{"formula": "isolated Nb⁰–Pd⁰ atom pair", "case": "vs. Ecm, classical scattering on the repulsive part of V(r), lowest state found", "xc": "scalar-relativistic PBE0", "remark": "not checked against measurements", "momentum-transfer cross section (at 100 eV) [Å²]": 4.57, "momentum-transfer cross section (at 300 eV) [Å²]": 3.03, "momentum-transfer cross section (at 1000 eV) [Å²]": 1.78, "momentum-transfer cross section (at 3000 eV) [Å²]": 0.955}
{"formula": "amorphous In-Ga-Zn oxide (In:Ga:Zn = 3:1:2)", "case": "O atom (bonded to 4 In at 2.10 to 2.55 Å), defect-free, quenched sample 4", "xc": "r2SCAN with semicore states", "remark": "such values missed their lab check; a learned potential made the glass", "quadrupole coupling C_Q of ¹⁷O [MHz]": 3.09}
{"formula": "Ru(0001)-p(2×2)-O (θ = 1/4, hcp sites)", "case": "C atom (bonded to 3 H and C; 2.1 Å above the adsorbate-free surface's top heavy atom) of intact adsorbed acetylacetone (enol), θ = 0.99 nm⁻²", "xc": "r2SCAN+rVV10", "shortest bond length C-H [Å]": 1.09, "longest bond length C-H [Å]": 1.10, "bond length C-C [Å]": 1.49}
{"formula": "Co2(CO)8(s)", "case": "molecular solid, space group: P21/m, formula units per primitive cell: 4", "xc": "r2SCAN-D4//rev-vdW-DF2", "remark": "the same calculation in rev-vdW-DF2 missed its lab check on differences between like compounds; melting and decomposition are ignored; this method overstates metal-organics' vapor pressures, on average over tenfold", "log10 of the vapor pressure in Pa (-50 °C)": -2.7, "log10 of the vapor pressure in Pa (0 °C)": 1.0, "log10 of the vapor pressure in Pa (25 °C)": 2.3, "log10 of the vapor pressure in Pa (50 °C)": 3.5, "sublimation temperature at a vapor pressure of 1 Torr [K]": 294}
{"formula": "clean α-Al2O3(0001) surface", "case": "reaction MoF6 → MoF5* + F* (dissociative adsorption), lateral cell area of 1.37 nm²", "xc": "HSE06-D3(BJ)//r2SCAN+rVV10", "remark": "r2SCAN+rVV10 missed its lab check on barriers; a barrierless path may exist; a lower path may exist; other bonds change too; the path was followed in a higher electronic state; the saddle covers only part of the step; the saddle may be that of another motion", "reverse barrier [eV]": 3.73}
{"formula": "clean TiN(100)", "case": "intact adsorbed W(CO)6, θ = 0.86 nm⁻²", "xc": "r2SCAN on r2SCAN+rVV10 geometries", "work function with the adsorbate [eV]": 3.86}
{"formula": "β-Si3N4(0001) surface with 6.0 NH2 and 6.0 NH groups per nm²", "case": "adsorbed product of the step N-Hf(NEtMe)3* + NH3 → N-Hf(NH2)(NEtMe)2* + HNEtMe (earlier: Hf(NEtMe)4 binds at N-H and loses NEtMe as HNEtMe), θ = 0.67 nm⁻²", "xc": "r2SCAN on r2SCAN+rVV10 geometries", "remark": "the product may have lower forms", "shift of the vacuum level by the adsorbate (relative to the adsorbate-free surface) [eV]": 0.57}
{"formula": "alpha-GaN", "case": "Ta_i diffusion, path: the lowest for long-range travel within one plane, charge +2", "xc": "r2SCAN", "remark": "not checked against measurements", "migration barrier [eV]": 1.20}
{"formula": "adsorbed Cu monomer at a type-B step (triangular microfacet) on Pt(111)", "xc": "r2SCAN+rVV10", "remark": "this method missed its lab check on barriers; the slab's magnetism may be an artefact", "hopping barrier on the upper terrace [eV]": 0.182, "hopping barrier along the step's foot [eV]": 0.309, "barrier for descending the step by a hop, from its upper edge [eV]": 0.524, "Ehrlich-Schwoebel barrier by a hop (descent saddle less terrace saddle) [eV]": 0.332, "barrier for descending the step by exchange, from its upper edge [eV]": 0.777, "Ehrlich-Schwoebel barrier by exchange (descent saddle less terrace saddle) [eV]": 0.585}
{"formula": "cation-codoped polar orthorhombic HfO2 containing Gd (3.12% of cation sites) and Nb (3.12% of cation sites)", "case": "σ = 0, Hf30GdNbO64 SQS (one configuration), monodomain, direction 1 = longest axis, direction 3 = +P defined from the fluorite structure", "xc": "HSE06", "remark": "not checked against measurements", "elastic constant C11 [GPa]": 359, "elastic constant C22 [GPa]": 415, "elastic constant C33 [GPa]": 405, "elastic constant C23 [GPa]": 131, "elastic constant C13 [GPa]": 101, "elastic constant C12 [GPa]": 137}
{"formula": "Al/Si(100)-p(2×2) (single adatom, clean surface with buckled dimers)", "xc": "r2SCAN+rVV10", "remark": "this method missed its lab check on barriers; may depend on the cell and k-mesh", "hopping diffusion barrier in the easiest direction [eV]": 0.299}
{"formula": "thermal ALD of RuSi on Ru/Si-terminated CsCl-type RuSi(110) from Ru3(CO)12, then SiH3CH3", "case": "doses: 10 Pa for 2 s then 100 Pa for 10 s, with 5 s purges", "xc": "a mean-field microkinetic model on RPBE//rev-vdW-DF2 (worse than guessing on published processes)", "remark": "this model missed its lab check; growth from the precursor alone may be false; the model has no sink for the precursor's carbon, so any that stays limits growth; saturation is unsure, as dense layers rebuild the surface; unlimited, CVD-like growth from an endless supply of gas, off the film's composition, with solid C favoured", "net Ru growth per cycle (400 °C) [atoms/nm²]": 140000, "net Si growth per cycle (400 °C) [atoms/nm²]": 240}
{"formula": "gas-phase reaction [GaH]2 → 2 GaH", "xc": "ωB97M(2)//PBE0-D3(BJ)", "remark": "not checked against measurements", "dissociation enthalpy at 298 K [kJ/mol]": 111.8}
{"formula": "a 5-layer stack of BN in Ab Bc Ab Ca Ac stacking", "case": "sites lettered from the bottom, anions in capitals", "xc": "LDA", "remark": "not checked against measurements; the LDA lacks long-range dispersion", "interlayer binding energy (per interface) [meV/Å²]": 10.23}
{"formula": "aqueous [In(C4H5NO4)(H2O)4]⁺", "case": "capped trigonal prismatic, singlet, ligand bound by 1 amine N and 2 carboxyl O; ligand, in any protonation state: iminodiacetate", "xc": "ωB97M-V/SMD//B3LYP-D4 with 12 explicit outer waters", "total intrinsic atomic orbital charge on the outer waters [e]": 0.42}
{"formula": "gadolinium-doped wurtzite GaN (50% of cation sites)", "case": "unstressed single-domain crystal, disorder represented by a single Ga24Gd24N48 quasirandom cell", "xc": "HSE06", "remark": "the same calculation in r2SCAN+rVV10 missed its lab check", "piezoelectric constant d33,f of a clamped film (along c) [pm/V]": 13.07}
{"formula": "amorphous HfO2 surface with an F coverage of 6.7 nm⁻²", "case": "reaction Hf(acac)2* + 2 F* → Hf vacancy + HfF2(acac)2(g) at a top Hf atom (originally bonded to 5 F and 1 O), A = 1.19 nm² per surface cell", "xc": "RPBE//r2SCAN+rVV10", "remark": "not checked against measurements; a state may be metastable; crowded by its periodic images; one patch of a glass that a learned potential made; the surface is metastable, as it has a lower form", "desorption energy of the etch product [eV]": 0.49}
{"formula": "C6H6 adlayer on the Mo/N-terminated β-Mo2N(001) surface", "case": "lateral cell area: 1.62 nm²", "xc": "rev-vdW-DF2", "remark": "not checked against measurements", "mean adsorption energy per adsorbate (negative if bound) (0.6 per nm²) [eV]": -2.56, "mean adsorption energy per adsorbate (negative if bound) (1.2 per nm²) [eV]": -2.58, "mean adsorption energy per adsorbate (negative if bound) (1.9 per nm²) [eV]": -2.58, "mean adsorption energy per adsorbate (negative if bound) (2.5 per nm²) [eV]": -2.18}
{"formula": "H2 on the (321) surface of molybdenum precovered with 10.8 fluorine atoms per nm²", "case": "lateral cell area: 1.11 nm²", "xc": "RPBE//rev-vdW-DF2", "remark": "the same calculation in rev-vdW-DF2 missed its lab check on clean surfaces", "adsorption energy (negative if bound) [eV]": 0.01}
{"formula": "the gas-phase dissociative electron attachment e⁻ + SiMe(NC4H8) → SiMe⁻ + NC4H8", "case": "ligand: pyrrolidino", "xc": "B2GP-PLYP-D3(BJ)//ωB97X-D3(BJ)", "remark": "not checked against measurements", "thermochemical threshold energy at 0 K [eV]": 3.25}
{"formula": "β-Ga2O3", "case": "N_i, overall spin moment 1 μB when the defect charge is 0, 0 μB when it is -1, metastable arrangement when it is 0", "xc": "DD-r2SCAN", "remark": "such values missed their lab check", "relaxation energy (charge 0, from the geometry of charge -1) [eV]": 1.51, "Huang Rhys factor (charge 0, from the geometry of charge -1)": 37, "effective phonon energy (charge 0, along the 0/-1 configuration coordinate) [meV]": 36, "relaxation energy (charge -1, from the geometry of charge 0) [eV]": 1.81, "Huang Rhys factor (charge -1, from the geometry of charge 0)": 38, "effective phonon energy (charge -1, along the 0/-1 configuration coordinate) [meV]": 45}
{"formula": "Si-terminated NiSi2(111): SiHOC(CH3)(CHC(CH3)(O))* -> SiOC(CH3)(CHC(CH3)(O))* + H*", "xc": "rev-vdW-DF2", "remark": "this method missed its lab check", "activation barrier from the adsorbed reactant [eV]": 0.68}
{"formula": "gamma-InSe", "sg": "R3m", "case": "interstitial Ti", "xc": "DD-RSH-CAM", "remark": "this charge state isn't settled", "distance from the Ti atom to its nearest neighbour, Se (charge +2) [Å]": 2.75, "distance from the Ti atom to its nearest neighbour, Se (charge 0) [Å]": 2.66}
{"formula": "clean (0001) surface of cobalt", "case": "reaction Ru(EtCp)(NC4H4) → C11H12NRu* + H* (by C-H scission; Ru(EtCp)(NC4H4) = (ethylcyclopentadienyl)(pyrrolyl)ruthenium), slab cell with a surface area of 0.84 nm²", "xc": "r2SCAN+rVV10", "remark": "this method missed its lab check on barriers; a higher saddle may lie on the way; crowded by its periodic images", "transition-state energy (relative to the separated reactants) [eV]": -1.57}
{"formula": "hexagonal OZn", "sg": "#186", "case": "sodium on a zinc site at an I2-type (0001) stacking fault, in the q = -1 charge state", "xc": "PBEsol on r2SCAN geometries", "remark": "not checked against measurements", "segregation energy (on the site nearest the fault plane, negative if bound, from the side of the polar fault on which the guest's energy is lower) [eV]": 0.072, "segregation energy (on the lowest site near the fault, negative if bound, from the side of the polar fault on which the guest's energy is lower) [eV]": 0.027}
{"formula": "gas-phase dissociation GeMe3(Me-amd)⁺ → GeMe3⁺ + Me-amd", "case": "Me-amd: N,N'-dimethylacetamidinato", "xc": "ωB97M-V//ωB97X-D3(BJ)", "remark": "not checked against measurements", "dissociation energy at 0 K [eV]": 2.44}
{"formula": "gaseous NbF3", "case": "name: niobium trifluoride", "xc": "B2GP-PLYP-D3(BJ)//ωB97X-D3(BJ)", "remark": "the singlet is spin-contaminated, so the true gap may differ much; a ground state's spin is unsure", "electronic energy of the singlet relative to the triplet [eV]": 0.13}
{"formula": "monoclinic (P21/c) ZrO2 with Al on 3.12% of cation sites and F on 1.56% of anion sites", "case": "stress-free, Zr31AlO63F SQS supercell, one configuration", "xc": "PBEsol", "remark": "not checked against measurements", "mean optical permittivity": 5.21}
{"formula": "gas-phase dissociation AlH(vinyl)⁺ → AlH + C2H3⁺", "xc": "ωB97M-V//ωB97X-D3(BJ)", "remark": "not checked against measurements", "dissociation energy at 0 K [eV]": 4.15}
{"formula": "interstitial H near the Ge(001)/GeO2 interface", "case": "1.7 Å into the amorphous GeO2 from interface 1, bonded to 1 O at charge +1, bonded to 1 H at charge -1, Fermi level at the VBM of Ge, against H2 molecules", "xc": "HSE06", "remark": "one site in one model; not checked against measurements", "formation energy (charge +1) [eV]": -0.05}
{"formula": "cubic AlAs", "sg": "#216", "case": "tensile axis ∥ [111], all other σij = 0", "xc": "r2SCAN", "strain energy (at 15% tensile strain) [meV/atom]": 183.9, "strain energy (at 17.5% tensile strain) [meV/atom]": 235.8, "strain energy (at 18.8% tensile strain) [meV/atom]": 261.7, "strain energy (at 20% tensile strain) [meV/atom]": 287.0}
{"formula": "Cu self-diffusion along the coherent interface of Cu(111) with two sheets of h-BN", "case": "1:1 surface unit cells, twist angle 0°, in-plane strain in BN of 0.7% and 0.7%", "xc": "r2SCAN+rVV10", "remark": "the same calculation in r2SCAN missed its lab check; an idealized interface", "migration barrier of the Cu vacancy (along [-101]) [eV]": 0.61, "migration barrier of the Cu vacancy (along [1-21]) [eV]": 0.61, "migration barrier of the Cu self-interstitial (along [-101]) [eV]": 0.18, "migration barrier of the Cu self-interstitial (along [1-21]) [eV]": 0.18}